Computed values

Formula & Symmetry & Method & Volume-normalized absorption cross section of a small nanosphere in water (400–700 nm) [μm²/μm³] & Volume-normalized absorption cross section of a small nanosphere in water (700–1350 nm) [μm²/μm³] \\
\hline
AlPd$_{2}$Sr & P6$_{3}$/mmc & r2SCAN meta-GGA & 33 & 5.7 \\
CoLa$_{5}$Si$_{2}$ & Pbam & r2SCAN meta-GGA & 15 & 5.5 \\
Mg2Pt2Al & Immm & r2SCAN meta-GGA & 21 & 8.2 \\
NiPdZnGa & F-43m & r2SCAN meta-GGA & 25 & 6.4 \\
AlFe$_{2}$La$_{2}$ & P4/mbm & r2SCAN meta-GGA & 16 & 4.4 \\
Cu4TeSe2S & I-4 & r2SCAN meta-GGA & 57 & 3.6 \\
MoNb$_{4}$Ta$_{2}$ & P$\bar{1}$ & r2SCAN meta-GGA & 13 & 4.5 \\
PdRuLa$_{2}$ & Amm2 & r2SCAN meta-GGA & 15 & 4.5 \\
Al$_{3}$Au$_{4}$Zr & R$\bar{3}$m & r2SCAN meta-GGA & 13 & 4.3 \\
Sc2Pt4AlGe & Amm2 & r2SCAN meta-GGA & 12 & 5.0 \\
CoThSiC & P4/nmm & r2SCAN meta-GGA & 15 & 7.3 \\
InPd$_{3}$O$_{6}$ & Cmmm & r2SCAN meta-GGA & 13 & 3.1 \\
Sr4MnFe3O12 & Im-3m & r²SCAN+U & 16 & 17 \\
Ag$_{3}$SrSi & P4/nmm & r2SCAN meta-GGA & 25 & 6.5 \\
WNb$_{2}$ & Fmmm & r2SCAN meta-GGA & 12 & 4.4 \\
AgCu$_{3}$ & P4/mmm & r2SCAN meta-GGA & 30 & 0.94 \\
ZnRh$_{9}$Ti$_{2}$ & P4/mmm & r2SCAN meta-GGA & 8.4 & 2.6 \\
ZnAuSc & Immm & r2SCAN meta-GGA & 22 & 6.1 \\
Cu$_{6}$MgGe$_{2}$ & P4/mmm & r2SCAN meta-GGA & 17 & 4.9 \\
In$_{3}$RhLa$_{4}$ & P4/mmm & r2SCAN meta-GGA & 17 & 5.6 \\
AuPtPdSc & I$\bar{4}$m2 & r2SCAN meta-GGA & 12 & 3.3 \\
In$_{2}$AgMg$_{3}$ & P4/mmm & r2SCAN meta-GGA & 7.8 & 1.5 \\
PtNiMo$_{2}$ & Pmmn & r2SCAN meta-GGA & 7.8 & 3.3 \\
Sc2Fe3Co & R-3m & r2SCAN meta-GGA & 15 & 3.7 \\